First-principles data

| Crystal | Case | Functional | Remark | Result | experiment |
|---|---|---|---|---|---|
| P4/mmm BaNb7O9(001) on Pmn21 Cu2HgSiSe4(010) | - | r²SCAN+rVV10 | this method failed a lab check: work of separation | ideal work of separation 0.76 J/m^2 | - |
| Hf<sub>0.8</sub>Si<sub>0.2</sub>O<sub>1.45</sub>N<sub>0.36</sub> on 1L MoTe<sub>2</sub> | - | r²SCAN | a learned potential made the glass; this method failed its lab check | density of the insulating layer 7.670 g/cm³; high-frequency dielectric constant of the insulator 4.077 | - |
| PbS(100)/PbZrO<sub>3</sub>(001) interface | - | r²SCAN+rVV10 with HSE06 band edges | - | valence band step from PbZrO<sub>3</sub> to PbS 1.73 eV | - |
| interface between crystalline IrW and HfSiO<sub>4</sub> | - | r²SCAN with HSE06 band edges | a learned potential made the glass; doubtful | Φ<sub>Bp</sub> 4.098 eV | - |
| 2D heterostructure PtSTe/HfS<sub>2</sub> | - | r²SCAN+rVV10 with HSE06 band edges | unreliable, as it has next to no gap; this method failed a lab check: barrier for holes | valence band step from PtSTe to HfS<sub>2</sub> -1.740 eV | - |
| hydrogen interstitial at the interface between ZrB<sub>2</sub>(0001) and GaN(0001) | 2.85×10¹⁴/cm² | HSE | a lone dopant may differ; an idealized interface; the same calculation in r2SCAN failed its lab check on Si and Ge | ΔSBH for electrons (doped − undoped) -0.33 eV | - |
| 1L HfS<sub>2</sub>/NbS<sub>2</sub> | - | r²SCAN+rVV10 | - | ideal work of separation (unrelaxed) 0.258 J/m^2; vertical separation d<sub>z</sub> at the interface 3.265 Å; contact work function 6.291 eV; vacuum level change (sheet-covered minus bare surface) -0.122 eV | - |
| film of Cu on c-BN(001) | - | r²SCAN with HSE06 band edges | this method failed its lab check | Φ<sub>Bn</sub> 3.42 eV; Φ<sub>Bp</sub> 2.36 eV | - |
| F-43m ZnTe(110) on F-43m CdSe(110), fit 2 | - | r²SCAN+rVV10 with dielectric-dependent hybrid r²SCAN band edges | this method missed its lab check | valence band step from CdSe to ZnTe 0.87 eV; conduction band step from CdSe to ZnTe 1.41 eV | the interface of ZnTe with CdSe: valence band offset 0.64 eV (ZnTe's edge is the higher, film), conduction band offset 1.35 eV (ZnTe's edge is the higher, film) |
| FePt(100)/Al<sub>2</sub>TiO<sub>5</sub>(011) interface | - | r²SCAN+rVV10 with HSE06 band edges | this method failed a lab check: a barrier's change between two metals on one substrate | Φ<sub>Bn</sub> 0.61 eV; Φ<sub>Bp</sub> 4.11 eV | - |
| interface between La<sub>3</sub>Pd and ZrO<sub>2</sub> | - | r²SCAN with HSE06 band edges | a learned potential made the glass; doubtful | Φ<sub>Bp</sub> 4.345 eV | - |
| film of AuZn on 4H-SiC(0001) | - | r²SCAN with HSE06 band edges | this method failed its lab check | Φ<sub>Bn</sub> 1.57 eV; Φ<sub>Bp</sub> 1.56 eV | - |
| ErAs(100)/GaP(100) stack | - | r²SCAN+rVV10 | - | shortest nearest-neighbour distance across the interface 2.46 Å; interface dipole -0.54 eV | - |
| NbGe<sub>2</sub>(0001)/ZrSiS(001) stack | - | r²SCAN+rVV10 | - | ideal work of separation 1.03 J/m^2; shortest nearest-neighbour distance across the interface 2.54 Å; contact potential V<sub>c</sub> -0.48 eV | - |
| KF(100)/rhombohedral GeTe(11-20) stack | - | r²SCAN+rVV10 | - | ideal work of separation 0.19 J/m^2; shortest nearest-neighbour distance across the interface 3.48 Å; interface dipole -0.47 eV | - |
| film of PdIn on Ge(110) | - | r²SCAN | - | interfacial energy 0.72 J/m^2 | - |